- BiScO₃ in R3m, #160, at a pressure of 5 GPa: PBE (remark: doubtful: it includes the strain energy of another functional's geometry) relative enthalpy ΔH vs. the R3c polymorph 57.16 meV/atom
- MgPbO3 in R-3, at 5 GPa: PBEsol+SOC (remark: doubtful: it includes the strain energy of another functional's geometry) relative enthalpy ΔH vs. the R3c polymorph 20.31 meV/atom